Simulation summary

* HfIr4Al3 (P4/mmm), neutral Ir vacancy, 32-atom cell, from the pure elements: PBEsol defect formation energy 2.00 eV
* tetragonal CaCoSb2 (#129), (101) facet, 7.8 Å film: MGGAC net moment 0.56 μB/atom